| Compound | System | Method | Remark | Charge state with minimum formation energy at the GaAs VBM [e] | Thermodynamically stable charge state at EF = E_CBM in GaAs [e] |
|---|---|---|---|---|---|
| V_Ga close to the interface of Al2O3 on the Ga-terminated (001) face of GaAs | 3.2 Å deep in GaAs, measured from interface 1 (upper cation-terminated (001) face of GaAs against Al2O3), 4 As neighbours | HISS | one site in one model; shallow levels aren't counted; includes a wider rearrangement of the stack; the defect moves or rebonds away from this site | 3 | -3 |